DFT results

compound & symmetry & case & functional & remark & result \\
\hline
monoclinic ZrO$_{2}$ & No. 14 & complex formed by C on the O site and Ca on the Zr site, charge +4, at a 3-fold site of O, C1 symmetry, local vibrational mode: the 2nd highest of 4 & RPBE at r2SCAN's lattice & its lab check passed, but had no case like this & vibrational frequency in the harmonic approximation 1414 cm-1 \\
ZB GaAs & - & complex formed by an As antisite on the Ga site and Be on the Ga site, charge +1, Cs symmetry, local vibrational mode: the 2nd highest of 3 & HSE06 at r2SCAN's lattice & - & harmonic frequency calculated in the 64-atom host supercell with one k-point 495 cm-1 \\
Ru(0001) covered by a quarter monolayer of hcp-hollow O in a (2×2) structure & - & band of the symmetric C-H stretch of CH3 bonded to C (one mode per cell) at the reacting site after the step Pt(MeCp)Me3 → Pt(MeCp)Me2* + Me*, 1.0 nm² cell & DFT (PBEsol) & such values missed their lab check in r2SCAN+rVV10; the product may have lower forms & vibrational frequency in the harmonic approximation 2946 cm-1 \\
bare Al(111) & - & band of the Al-C stretch of C bonded to Al and O (one mode per cell) at the reacting site after the step Mo(CO)6 → Mo(CO)5* + CO*, 1.1 nm² cell & r2SCAN+rVV10 & such values missed their lab check in r2SCAN+rVV10; the product may have lower forms & vibrational frequency in the harmonic approximation 397 cm-1 \\
clean monoclinic HfO$_{2}$($\bar{1}$11) surface & - & band of the symmetric C-H stretch of CH3 bonded to Si (the lower in wavenumber of 2 such; one mode per cell) at the reacting site after the step SiMe2(NMe2)2 → SiMe2(NMe2)* + NMe2*, 1.3 nm² cell & rev-vdW-DF2 & such values missed their lab check in r2SCAN+rVV10; the product may have lower forms & vibrational frequency in the harmonic approximation 2891 cm-1 \\
adsorbate-free Ge(001)-(2x1) & - & band of the Si-C stretch of CH3 bonded to Si (mixed with the wag of SiH2 bonded to C and Ge; one mode per cell) at the reacting site after the step SiH3CH3(g) → SiH2CH3* + H* (at the two atoms of one dimer (bare Ge and bare Ge)), 2.6 nm² cell & r2SCAN+rVV10 & the product may have lower forms & vibrational frequency in the harmonic approximation 706 cm-1; harmonic wavenumber after deuteration (H → D) 629 cm-1 \\
clean Ir(111) & - & gain peak (mostly the C-H stretch of CH3 bonded to N) in the infrared difference spectrum (after less before, reacting groups only, field normal to the surface, 20 cm-1 line width) of the step Hf(NMe2)4 → Hf(NMe2)3* + NMe2*, 1.0 nm² cell & r2SCAN+rVV10 & such values missed their lab check in r2SCAN+rVV10; the product may have lower forms & vibrational frequency in the harmonic approximation 2990 cm-1 \\
OH-terminated α-cristobalite SiO$_{2}$(101) with 4.9 single Si-OH groups per nm² & - & band of the Si-O stretch of OH bonded to Si (mixed with the motion of the slab's own bonds; the lower in wavenumber of 2 such; one mode per cell) at the reacting site after the step O-SiMe3* + AlMe2(OiPr) → O-AlMe(OiPr)* + SiMe4 (earlier: SiMe3(NMe2) binds at O-H and loses NMe2 as HNMe2), 1.6 nm² cell & r2SCAN+rVV10 & such values missed their lab check in r2SCAN+rVV10; the product may have lower forms & vibrational frequency in the harmonic approximation 917 cm-1; harmonic wavenumber after deuteration (H → D) 924 cm-1 \\
wurtzite AlN & P63mc & B on Al's site next to Ge on Al's site, charge -1, Cs symmetry, local vibrational mode: the only one, mainly a stretch of N-B & r2SCAN meta-GGA & - & vibrational frequency in the harmonic approximation 1332 cm-1; harmonic wavenumber ν̃ after ¹¹B → ¹⁰B isotope substitution of the defect boron atom 1369 cm-1; harmonic vibrational frequency with one ¹⁴N atom 1.38 Å from the defect's B replaced by ¹⁵N 1313 cm-1 \\
Si(001)-(2×1) surface covered with adsorbed chlorine & - & band of the symmetric Si-Cl stretch of Cl bonded to Si (mixed with the Ge-Si stretch of Si bonded to three Cl and Ge; one mode per cell) at the reacting site after the step SiCl2(g) + Cl* → SiCl3* (at a surface Ge atom next to Ge), 2.4 nm² cell & DFT (PBEsol) & the product may have lower forms & vibrational frequency in the harmonic approximation 498 cm-1 \\
β-Si3N4(0001) with 6.0 OH and 6.0 NH per nm² & - & band of the rock of CH3 bonded to N (the 2nd highest in wavenumber of 3 such; 3 modes per cell) at the reacting site after the step O-H* + Hf(NMe2)4 → O-Hf(NMe2)3* + HNMe2, 1.5 nm² cell & DFT (PBEsol) & such values missed their lab check in r2SCAN+rVV10; the product may have lower forms & intensity-weighted ⟨ν̃_harm⟩ 1104 cm-1 \\
zinc-blende CdTe & - & complex formed by P on the Te site and a Te vacancy, charge +1, Cs symmetry, local vibrational mode: the 2nd highest of 4 found about its light atoms & HSE06 at r2SCAN's lattice & - & harmonic frequency calculated in the 64-atom host supercell with one k-point 315 cm-1 \\
α-Al$_{2}$O$_{3}$(0001) (hydroxylated, bridging OH: 15.3 nm⁻²) & - & band of the O-H stretch of OH bonded to two Al (one mode per cell) at the reacting site after the step O-H* + (O)2HfCl2* → (O)3HfCl* + HCl (earlier: HfCl4 binds at O-H and loses Cl as HCl, then the grafted group loses Cl as HCl to another O-H), 1.4 nm² cell & rev-vdW-DF2 & such values missed their lab check in r2SCAN+rVV10; the product may have lower forms & vibrational frequency in the harmonic approximation 3695 cm-1 \\
3C-SiC & F-43m & B on C's site next to interstitial H, 3C polytype, charge 0, C2v symmetry, local vibrational mode: the highest of 3, mainly a stretch of B-H & RPBE at r2SCAN's lattice & - & vibrational frequency in the harmonic approximation 2496 cm-1 \\
GaN(0001), with NH2 on three in four of the top Ga atoms and NH3 on the rest & - & band of the torsion of NH2 bonded to Ga (mixed with the Ga-N stretch of NH2 bonded to Ga; the 2nd highest in wavenumber of 4 such; one mode per cell), 1.0 nm² cell & r2SCAN+rVV10 & the slab has an unscreened polarization field & vibrational frequency in the harmonic approximation 529 cm-1; harmonic wavenumber after deuteration (H → D) 386 cm-1 \\
cubic diamond (C) & - & interstitial N, charge 0, C2v symmetry, local vibrational mode: the highest of 2, mainly a stretch of C-N & HSE06 at r2SCAN's lattice & - & vibrational frequency in the harmonic approximation 1896 cm-1 \\